Calculated properties

At the PBEsol level, SrPd₂As₂ in I4/mmm shows a 300 K nanowire resistivity for a square cross section 8 nm on a side of 28.5 μΩ·cm. According to PBEsol, Ta2WRu in Fm-3m has a 300 K nanowire resistivity for a square cross section 8 nm on a side of 33.6 μΩ·cm. At the PBEsol level, BaAg₂GaAs in I4mm shows a 300 K nanowire resistivity for a square cross section 8 nm on a side of 38.3 μΩ·cm. According to PBEsol, Sr₂N in R3̄m has a 300 K nanowire resistivity for a square cross section 8 nm on a side of 30.5 μΩ·cm. According to PBEsol, TcRh₂ in R3̄m has a 300 K nanowire resistivity for a square cross section 8 nm on a side of 13.0 μΩ·cm. According to PBEsol, Ta₂ReTc in Fm3̄m has a 300 K nanowire resistivity for a square cross section 8 nm on a side of 20.3 μΩ·cm. At the PBEsol level, ZrBeGa in P-6m2 shows a 300 K nanowire resistivity for a square cross section 8 nm on a side of 26.0 μΩ·cm. According to PBEsol, BaMg₂Ag₄Si₂ in P4/mmm has a 300 K nanowire resistivity for a square cross section 8 nm on a side of 28.5 μΩ·cm. At the PBEsol level, Ta₂BSe₂ in P3̄m1 shows a 300 K nanowire resistivity for a square cross section 8 nm on a side of 50.6 μΩ·cm. At the PBEsol level, GaZr₂GeTe₂ in P4̄m2 shows a 300 K nanowire resistivity for a square cross section 8 nm on a side of 47.7 μΩ·cm. At the PBEsol level, WAl₅ in P6₃22 shows a 300 K nanowire resistivity for a square cross section 8 nm on a side of 35.0 μΩ·cm. According to PBEsol, WNiP₂ in P6₃/mmc has a 300 K nanowire resistivity for a square cross section 8 nm on a side of 38.6 μΩ·cm.